Calculated properties

We ran LDA on the (11-20) surface of GePbC (P-3m1) (film thickness 7.7 Å) and found that its work function φ is 4.57 eV.

When MgSc4PtCu2 (R-3m) is calculated with HSE06, the DOS near EF (about ±0.2 eV) is 0.545 states/eV per atom.

When the (110) surface of La2CoAg (P21/m) (10.3 Å film) is calculated with PBEsol, the DOS near EF (about ±0.2 eV) is 0.809 states/eV per atom.

When Ge substituting for Si in MgRuRhSi (F-43m) (1 in 8) is calculated with r2SCAN-L, the DOS near EF (about ±0.4 eV) is 0.361 states/eV per atom.

When CsZnAs (P-6m2) is calculated with PET-OMat-S (machine-learned potential), the bulk modulus B0 is 26 GPa.

We ran SevenNet-0+D3(BJ) (machine-learned potential) on Na_Li in LiNb3O8 (Cm) (1 out of 4) and found that its substitution energy E_sub is 0.42 eV.

When OsRh4 (C2/m) is calculated with r²SCAN, the computed band gap is 0.00 eV.

When the (100) surface of MgCu5 (C2/m) (film thickness 11.6 Å) is calculated with SG4, the DOS near EF (about ±0.2 eV) is 0.358 states/eV per atom.